First-principles data

amorphous In-Ga oxide (In:Ga = 3:1), O atom (bonded to 4 In; 3.06 Å from the defect) at interstitial H (charge -1; as H on metal; nearest metals In at 1.8 Å, Ga at 2.1 Å, In at 2.7 Å, In at 2.9 Å and In at 3.3 Å)
functional: r²SCAN
remark: not checked against measurements; a learned potential made the glass; usually not the lowest form at this charge; without the cell's charged background, about 0.2 eV higher per unit of positive charge; with the core hole its sign may differ
initial-state O 1s binding energy relative to the average for oxygen in the defect-free film: -0.43 eV
O 1s binding energy shift without final-state effects, relative to the same atom in the absence of the defect: 0.01 eV

amorphous Ga2O3, O atom (bonded to 3 Ga; 3.49 Å from the defect) at interstitial H (charge -1; as H on metal; nearest metals Ga at 1.5 Å, Ga at 2.6 Å, Ga at 3.4 Å, Ga at 3.4 Å and Ga at 3.5 Å)
functional: r²SCAN
remark: not checked against measurements; a learned potential made the glass; usually not the lowest form at this charge; without the cell's charged background, about 0.2 eV higher per unit of positive charge; with the core hole its sign may differ
initial-state O 1s binding energy relative to the average for oxygen in the defect-free film: 0.37 eV
O 1s binding energy shift without final-state effects, relative to the same atom in the absence of the defect: 0.00 eV

amorphous In-Ga-Zn oxide (In:Ga:Zn = 2:1:3), O atom (bonded to 1 In and 3 Zn; 2.53 Å from the defect) at an O vacancy holding one H (charge -1; as H on metal; the missing O was bonded to 2 In and 2 Zn; nearest metals Zn at 1.5 Å, In at 1.7 Å, Zn at 2.1 Å, In at 2.5 Å and In at 3.5 Å)
functional: r²SCAN
remark: not checked against measurements; a learned potential made the glass; it may ionize in a larger cell; metals trap two of the electrons, and in HSE06 such forms are almost never as stable as charge +1; without the cell's charged background, about 0.2 eV higher per unit of positive charge; with the core hole its sign may differ
initial-state O 1s binding energy relative to the average for oxygen in the defect-free film: 0.37 eV
O 1s binding energy shift without final-state effects, relative to the same atom in the absence of the defect: 0.00 eV

amorphous oxide of Ga and Zn in the atomic ratio 1:2, O atom (bonded to 1 Ga and 3 Zn; 3.44 Å from the defect) at an O vacancy (charge +2; the missing O was bonded to 1 Ga and 2 Zn; nearest metals Zn at 1.8 Å, Ga at 1.9 Å, Zn at 2.2 Å, Ga at 3.1 Å and Zn at 3.4 Å)
functional: r²SCAN
remark: not checked against measurements; a learned potential made the glass; includes a lasting rearrangement of the glass; without the cell's charged background, about 0.2 eV higher per unit of positive charge; with the core hole its sign may differ
initial-state O 1s binding energy relative to the average for oxygen in the defect-free film: -0.15 eV
O 1s binding energy shift without final-state effects, relative to the same atom in the absence of the defect: -0.08 eV